Calculated properties

crystal & space group & case & theory & remark & electron band mass [m_0] & observed \\
\hline
FH$_{7}$Lu$_{8}$O$_{8}$ & R3m, rhombohedral & P = 20 GPa & HSE06 hybrid DFT & - & 0.81 & - \\
Al$_{2}$AsBiH$_{2}$Rb$_{2}$ & Pm, monoclinic & -0.8% [010] uniaxial strain & DFT (PBEsol) & - & 0.12 & - \\
AlAsSe & P2$_{1}$/m, monoclinic & - & TM & - & 0.29 & - \\
ordered MgS$_{0.2}$Se$_{0.8}$ & Immm, orthorhombic & - & HSE12 & doubtful & 0.29 & - \\
Cd2Ge3O8 & C2/m & - & DFT-LDA & - & 0.23 & - \\
AgF$_{6}$KPt & P312, trigonal & - & DFT (PBEsol) & doubtful & 5.13 & - \\
Rb$_{3}$KCu$_{2}$Sb$_{2}$ & No. 6 & - & AM05 & - & 0.27 & - \\
Ge$_{6}$Se$_{8}$Sn & R$\bar{3}$, rhombohedral & shear strain of +1.2% between the [1$\bar{1}$00] and [0001] directions & rev-vdW-DF2 & doubtful: the gap is so narrow that the bands may be inverted & 0.79 & - \\
CS$_{2}$ (carbon disulphide) & P4$_{2}$/mnm, tetragonal & P = 4 GPa & r2SCAN+rVV10 & - & 0.74 & - \\
Cl$_{6}$Cs$_{3}$Rh & R$\bar{3}$, rhombohedral & - & GAM & - & 1.39 & - \\
TlMnF$_{3}$ (thallium manganese fluoride) & Pm$\bar{3}$m, cubic & +2% [001] uniaxial strain & TASK & - & 0.51 & - \\
kesterite-type copper zinc tin sulfide & - & P = 4 GPa & HSE06 hybrid DFT & - & 0.19 & - \\
GaAl2As3 & P3m1 & +2.4% biaxial strain in the (0001) plane & DFT (PBEsol) & - & 0.06 & - \\
Br$_{6}$K$_{2}$LiSc & P4/mbm, tetragonal & - & DFT-LDA & - & 0.89 & - \\
Cd$_{6}$S$_{2}$Se$_{3}$Te & Pm, monoclinic & -1.6% [001] uniaxial strain & r2SCAN meta-GGA & - & 0.11 & - \\
K5CuAs2 & R-3m & - & r2SCAN meta-GGA & - & 0.24 & - \\
MnTiF6 & P-1 & -2% biaxial strain in the (010) plane & BLYP & doubtful & 3.16 & - \\
Li$_{2}$S$_{6}$SiTl$_{2}$ & Cc, monoclinic & - & DFT-LDA & - & 0.33 & - \\
Ne & Fm-3m & - & r2SCAN+D3(BJ) & - & 0.76 & Ne (solid, Fm-3m): electron mass 0.5 m_e (from Wannier series of Xe impurity, impurity exciton spectra) \\
K2HgSiSSe3 & Cm & - & r2SCAN meta-GGA & - & 0.21 & - \\
ordered WSe$_{0.25}$Te$_{1.75}$ & Pm, monoclinic & +2.4% [100] uniaxial strain & DFT-LDA & - & 0.50 & - \\
Ba$_{3}$O$_{4}$Zn & R$\bar{3}$c, rhombohedral & - & HSE06 hybrid DFT & - & 0.92 & - \\
Cd$_{3}$SSe$_{5}$Zn$_{3}$ & P3m1, trigonal & - & r2SCAN meta-GGA & - & 0.12 & - \\
Pb₃SSeTe & P3m1 & - & WC & doubtful & 0.13 & - \\
CsOsF$_{6}$ (cesium hexafluoroosmate(V)) & R$\bar{3}$m, rhombohedral & -0.5% [1$\bar{1}$00] uniaxial strain & AM05 & doubtful & 5.36 & - \\
F$_{6}$InSb & C2/m, monoclinic & uniaxial ε_[100] = +3%, ε$_{⊥}$ = 0 & DFT (PBEsol) & doubtful & 0.52 & - \\
C$_{24}$H$_{28}$N$_{2}$O$_{4}$ & C2/c, monoclinic & P = 1 GPa & r2SCAN+D3(BJ) & - & 1.56 & - \\
AsCo$_{4}$O$_{4}$P$_{3}$ & Cm, monoclinic & - & r2SCAN meta-GGA & - & 0.93 & - \\
Ag$_{6}$NbPS$_{8}$ & P$\bar{4}$m2, tetragonal & - & DFT-LDA & doubtful & 0.54 & - \\
KLiPRb & P2$_{1}$/m, monoclinic & - & r2SCAN meta-GGA & - & 0.23 & - \\
GaHg$_{2}$LiSe$_{4}$ & I$\bar{4}$, tetragonal & - & vdW-DF3-opt2 & - & 0.07 & - \\
WCl$_{6}$ (tungsten hexachloride) & R$\bar{3}$, rhombohedral & P = 4.5 GPa & HLE17 & doubtful & 1.10 & - \\